Computed values

r2SCAN+rVV10 predicts that the system of one C atom and an unsupported 1H-MoS₂ monolayer with one vacant S site in its upper face (remark: r2SCAN+rVV10 missed the one such barrier measured; bonds of the sheet break open; new bonds form within the sheet) has an energy at the translocation transition state referenced to the gas-phase atom of -2.37 eV.

RPBE-D3(0) on r2SCAN+rVV10 geometries predicts that atomic chlorine (one atom) on free-standing perfect graphene (remark: r2SCAN+rVV10 missed the one such barrier measured; bonds of the sheet break open; partly strain, at r2SCAN+rVV10's lattice constant) has an energy at the translocation transition state referenced to the gas-phase atom of 11.86 eV and an energy relative to ½ Cl₂ at the transition state for passing through of 13.15 eV.

rev-vdW-DF2 on r2SCAN+rVV10 geometries predicts that one Cs atom on free-standing monolayer 1T-PtSe2 with one Pt vacancy (remark: the same calculation in r2SCAN+rVV10 missed its lab check) has an energy of the transition state for crossing the sheet, with the free atom as zero of -0.40 eV and a transition-state energy for passing through the sheet, relative to an adatom on the pristine sheet of 1.55 eV.

RPBE on r2SCAN+rVV10 geometries gives one Cr atom on free-standing monolayer 1H-MoS2 with one S vacancy in the upper face, at 4% biaxial tension (remark: the same calculation in r2SCAN+rVV10 missed its lab check; the top is a crossing of two electronic states) an energy of the transition state for crossing the sheet, with the free atom as zero of 0.04 eV and a transition-state energy for passing through the sheet, relative to an adatom on the pristine sheet of 1.23 eV.

RPBE-D3(0) on r2SCAN+rVV10 geometries predicts that one H atom on free-standing graphene bearing a 21.8° tilt boundary built from pentagons and heptagons (remark: r2SCAN+rVV10 missed the one such barrier measured; bonds of the sheet break open; partly strain, at r2SCAN+rVV10's lattice constant) has an energy at the translocation transition state referenced to the gas-phase atom of 1.16 eV, an energy relative to ½ H₂ at the transition state for passing through of 3.44 eV and an energy relative to an adatom on the pristine sheet, at the transition state for passing through of 1.99 eV.

HSE06-D3(BJ) on r2SCAN+rVV10 geometries predicts that atomic bromine (one atom) on free-standing perfect graphene (remark: r2SCAN+rVV10 missed the one such barrier measured; bonds of the sheet break open; may not be converged; partly strain, at r2SCAN+rVV10's lattice constant) has an energy at the translocation transition state referenced to the gas-phase atom of 14.83 eV and an energy relative to ½ Br₂ at the transition state for passing through of 15.98 eV.

RPBE on r2SCAN+rVV10 geometries gives one Hf atom on free-standing monolayer 1H-MoSe2 with two neighbouring empty Se columns (remark: the same calculation in r2SCAN+rVV10 missed its lab check) an energy of the transition state for crossing the sheet, with the free atom as zero of -4.80 eV and a transition-state energy for passing through the sheet, relative to an adatom on the pristine sheet of -3.33 eV.

rev-vdW-DF2 on r2SCAN+rVV10 geometries gives one fluorine atom on suspended defect-free monolayer 1H-MoS₂ (remark: r2SCAN+rVV10 missed the one such barrier measured; bonds of the sheet break open; partly strain, at r2SCAN+rVV10's lattice constant) an energy at the translocation transition state referenced to the gas-phase atom of 1.40 eV and an energy relative to ½ F₂ at the transition state for passing through of 2.58 eV.

RPBE on r2SCAN+rVV10 geometries predicts that one Cs atom on free-standing monolayer 1T-HfS2 with one S vacancy in the upper face (remark: the same calculation in r2SCAN+rVV10 missed its lab check; may not be converged) has an energy of the transition state for crossing the sheet, with the free atom as zero of 3.90 eV and a transition-state energy for passing through the sheet, relative to an adatom on the pristine sheet of 6.37 eV.

RPBE-D3(0) on r2SCAN+rVV10 geometries predicts that atomic fluorine (one atom) on free-standing perfect graphene (remark: r2SCAN+rVV10 missed the one such barrier measured; bonds of the sheet break open; partly strain, at r2SCAN+rVV10's lattice constant) has an energy at the translocation transition state referenced to the gas-phase atom of 7.59 eV and an energy relative to ½ F₂ at the transition state for passing through of 8.57 eV.

RPBE-D3(0) on r2SCAN+rVV10 geometries gives one N atom on free-standing graphene with a divacancy rebuilt as three pentagons and three heptagons (remark: r2SCAN+rVV10 missed the one such barrier measured; bonds of the sheet break open; partly strain, at r2SCAN+rVV10's lattice constant) an energy at the translocation transition state referenced to the gas-phase atom of -3.03 eV, an energy relative to ½ N₂ at the transition state for passing through of 2.01 eV and an energy relative to an adatom on the pristine sheet, at the transition state for passing through of -2.37 eV.

r2SCAN+rVV10 gives one H atom on free-standing monolayer h-BN with a six-atom hole (one ring) whose 6 rim atoms each carry one H (remark: not checked against measurements; roughly relaxed, and needn't be a minimum or a saddle) a ΔE vs free atom at the neck of the widest channel of 0.05 eV.

RPBE-D3(0) on r2SCAN+rVV10 geometries predicts that single Cl atom on free-standing h-BN (monolayer), four-atom vacancy of one N and its three neighbours, 6 rim–H terminations (remark: r2SCAN+rVV10 missed the one such barrier measured; partly strain, at r2SCAN+rVV10's lattice constant) has an energy at the translocation transition state referenced to the gas-phase atom of 0.31 eV, an energy relative to ½ Cl₂ at the transition state for passing through of 1.61 eV and an energy relative to an adatom on the pristine sheet, at the transition state for passing through of 0.93 eV.

r2SCAN+rVV10 gives one O atom on free-standing pristine monolayer 1H-WSe2 (remark: r2SCAN+rVV10 missed the one such barrier measured; the highest hop lies on one face, not in the crossing) an energy at the translocation transition state referenced to the gas-phase atom of -0.75 eV and an energy relative to ½ O₂ at the transition state for passing through of 2.05 eV.

HSE06+rVV10 on r2SCAN+rVV10 geometries gives Pt adatom on freestanding pristine 1H-WSe₂ monolayer, biaxially stretched by 4% (remark: the same calculation in r2SCAN+rVV10 missed its lab check; the top is a crossing of two electronic states) an energy of the transition state for crossing the sheet, with the free atom as zero of -1.88 eV.